*AlHF$_{2}$ → *AlF$_{2}$ + *H over Mo(110); RPBE//rev-vdW-DF2; apparent activation energy relative to the gas-phase reactant -1.86 eV
EtCOOH adsorbed on bare NiAl(110), not dissociated, surface concentration 1.08E14 cm-2; vdW-DF2 (remark: the same calculation in r2SCAN+rVV10 missed its lab check); E$_{slab}$+ads − E$_{slab}$ − E$_{ads}$,free -0.63 eV
gas-phase ligand exchange Ir(acac)(cod) + SiH2Cl2 → Ir(cod)Cl + SiH2ClOC(CH3)(CHC(CH3)(O)), acac: acetylacetonate, cod: 1,5-cyclooctadiene; transition-state theory with Eckart tunneling on ωB97M-V//ωB97X-D3(BJ) (remark: not checked against measurements); common logarithm of the high-pressure limiting rate coefficient in cm³ molecule⁻¹ s⁻¹ at 100 °C -24.3; common logarithm of the high-pressure limiting rate coefficient in cm³ molecule⁻¹ s⁻¹ at 200 °C -22.5; common logarithm of the high-pressure limiting rate coefficient in cm³ molecule⁻¹ s⁻¹ at 300 °C -21.3; common logarithm of the high-pressure limiting rate coefficient in cm³ molecule⁻¹ s⁻¹ at 400 °C -20.5
polar o-HfO$_{2}$ with 3.12% of the cations replaced by Ba and 1.56% of the O sites left vacant as compensation, (111) film, 0% epitaxial strain, one Hf$_{31}$BaO$_{63}$ SQS supercell; r²SCAN+rVV10 (remark: not checked against measurements); unit-cell parameter a 5.253 Å; b-axis length 5.020 Å; cell parameter c 5.066 Å
PH$_{3}$ on TiN(111) with θ(O) = 1 ML in the next N lattice positions and θ(H) = 1/3 ML on top of the O, not dissociated, surface concentration 1.08E14 cm-2; rev-vdW-DF2 (remark: not checked against measurements; an idealized termination); E$_{slab}$+ads − E$_{slab}$ − E$_{ads}$,free -0.34 eV
N on O's site in amorphous Ga2O3, at an O site originally bonded to Ga at 1.82 Å, Ga at 1.84 Å, Ga at 1.89 Å; HISS (remark: a learned potential made the glass; not checked against measurements, and a related check on crystals missed; a single hole may be bound too weakly; one site in one model); (+/0) charge transition level below the CBM 1.54 eV; (0/−) charge transition level below the CBM 1.70 eV; (+/0) charge transition level above the VBM 2.95 eV; (0/−) charge transition level above the VBM 2.79 eV
MoH2Cp2 adsorbed on Si-terminated tetragonal MoSi2(112); detailed balance with unit sticking on rev-vdW-DF2 (remark: this method missed its lab check on binding energies; some starts fell apart, so it may be short-lived); log10 of the rate constant for desorption in s⁻¹ at 200 °C 3.9; log10 of the rate constant for desorption in s⁻¹ at 300 °C 6.2; log10 of the rate constant for desorption in s⁻¹ at 400 °C 7.8
clean α-Al$_{2}$O$_{3}$(0001), surface Al atom (bonded to 3 O, and to F of the adsorbate; 0.2 Å above the adsorbate-free surface's top heavy atom) beside intact adsorbed SF6, adsorbate coverage of 0.73 per nm²; r²SCAN on r²SCAN+rVV10 geometries; Bader effective charge of aluminum in the ground state 2.48 e; atoms-in-molecules (AIM) charge on Al with the core vacancy present and its charge counted 2.96 e
α-quartz SiO2 (P3221), B on Si's site next to interstitial H, charge +1, spin 1/2, about C1 symmetry, nucleus: Si with 4 O at 1.59 to 1.71 Å, 1.71 Å from the atom with the most spin; HSE06 (remark: HSE06, which gave the structure, may spread the hole too far); ∫(ρ↑ − ρ↓) dV over the atom's Voronoi cell -0.007 electrons; s-orbital spin population in the atom's PAW sphere -0.002 electrons; net p-electron spin within the atom's projector augmented-wave sphere -0.006 electrons; atomic d spin population ρ$_{d}$ (PAW sphere) -0.002 electrons
single rhodium atom on the (10$\bar{1}$0) face of ruthenium; PBEsol; nearest-neighbour distance to Ru at the preferred adsorption site 2.54 Å; elevation above the unadsorbed surface's outermost atom at the energetically lowest site 1.48 Å; q$_{Bader}$ at the most stable adsorption site -0.16 e; unsigned Hirshfeld spin moment of the adatom in its ground-state adsorption site 0.00 μB
FeSi-type RuSi, B$_\text{i}$; HSE06 (remark: this charge state isn't settled); nearest-neighbour B–Si distance, charge state +3 2.04 Å; nearest-neighbour B–Si distance, charge state +2 2.04 Å
reaction CH$_{2}$ClI(g) → CH$_{2}$I(g) + Cl(g); CCSD(T)//ωB97X-D3(BJ) (remark: not checked against measurements); bond dissociation energy at 0 K 3.31 eV
amorphous In-Zn oxide (In:Zn = 2:1), In atom (bonded to 6 O; 3.28 Å from the defect) at an O vacancy (charge 0; the missing O was bonded to 3 In; nearest metals In at 1.7 Å, In at 1.8 Å, In at 2.8 Å, In at 3.3 Å and In at 3.7 Å); LAK on r²SCAN geometries (remark: such values missed their lab check, which had only other elements; a learned potential made the glass); ¹¹⁵In NMR quadrupolar coupling parameter C_Q -201 MHz
uncovered Ge(100)-p(2×2) with buckled surface dimers, reaction Hf(NMe2)3* → Hf(NMe2)2* + NMe2* (further dissociation; following Hf(NMe2)4 → Hf(NMe2)3* + NMe2*; the grafted Hf is bonded to three Ge of the surface), 1.28 nm² simulation cell; RPBE//r²SCAN+rVV10 (remark: not checked against measurements); reaction energy 2.13 eV; energy of reaction to the product, lowest-energy site found 1.42 eV
c-BP, Ni$_\text{B}$; r²SCAN with HSE06 band edges (remark: a charge may not be stable; this method missed its lab check); lowest stable charge state -2 e
Si$_{0.5}$Ge$_{0.5}$(100)-(2×1) precovered with 1 ML Cl (one per dimer atom), after adsorptive uptake of 6.5 O/nm², reaction O(g) → O(surface), in-plane supercell area: 1.23 nm2; HSE06//r²SCAN+rVV10 (remark: r2SCAN+rVV10 missed its lab check on metals; a rebuilt layer, which a real surface needn't reach; one random arrangement of the alloy); average reaction energy from zero to this coverage -6.38 eV
clean W(110), HfCl4 adsorbed on a full inhibitor layer of 2,2,6,6-tetramethyl-3,5-heptanedione (enol) (bound by Hthd → C11H19O2* + ½ H2; 1.3 per nm²), 1.48 nm² periodic slab model; r²SCAN+rVV10 (remark: not checked against measurements; it binds more strongly between the inhibitors); E$_{ads}$ of the molecule (negative = bound) -0.55 eV
free pair of neutral oxygen and bismuth atoms, spin-polarized (unrestricted), lowest state found; scalar-relativistic r²SCAN; ⟨S²⟩ at 1.8 Å 0.76
near-interface Si vacancy in a pseudomorphic Si$_{0.75}$Ge$_{0.25}$/Si(001) heterostructure, 2.1 Å from interface 1 on the Si$_{0.75}$Ge$_{0.25}$ side, site with 4 Si neighbors; TASK (remark: one site in one model; the same calculation in HSE06 missed its lab check); ε(-1/-2) − E$_{VBM}$, Si$_{0.75}$Ge$_{0.25}$ 0.42 eV
Si(100)-2×1 slab with one OH on every dimer atom on one side of the row and one H on every dimer atom on the other, reaction O-H* + SiH(NMe2)3 → O-SiH(NMe2)2* + HNMe2 (first ligand exchange), computational cell spanning 1.18 nm^2; rev-vdW-DF2//r²SCAN+rVV10 (remark: not checked against measurements); reactant E$_{ad}$ (negative for exothermic adsorption) -0.78 eV; reaction energy after byproduct desorption, relative to the separated reactants -1.14 eV; final-state energy with the by-product desorbed, referenced to the isolated reactants (best site found) -1.19 eV; ΔE$_{rxn}$ from separated reactants to products still adsorbed on the surface -1.57 eV; volatile by-product desorption energy 0.42 eV
rutile O$_{2}$Sn (No. 136), nearest-neighbor V$_\text{O}$–Al$_\text{Sn}$ pair, charge +2, spin 1/2, about Cs symmetry, nucleus: O with 1 Al at 2.03 Å and 2 Sn at 2.24 to 2.26 Å, with the most spin; r²SCAN on HSE06 geometries (remark: in a test radical the isotropic part was over 25% off the all-electron value); ¹⁷O A$_{iso}$ -90.3 MHz; ¹⁷O dipolar hyperfine coupling T (A∥ = a$_{iso}$ + 2T) -110 MHz
Lu,Nb-codoped polar orthorhombic ZrO$_{2}$ (Pca2₁) with 6.25% Lu and 6.25% Nb on the cation sites, fully relaxed Zr$_{28}$Lu$_{2}$Nb$_{2}$O$_{64}$ supercell, one special quasi-random structure; r²SCAN+rVV10; density ρ 6.298 g/cm^3; effective IR-active phonon frequency 302 cm^-1
gas-phase dissociation HMe-amd → CH3NCCH3 + NHMe, parent molecule: N,N'-dimethylacetamidine; ωB97M-V//ωB97X-D3(BJ) (remark: not checked against measurements); bond dissociation energy at 0 K 3.90 eV
gaseous Mo(OH)2F4; ωB97X-D3(BJ); electric dipole moment 2.23 D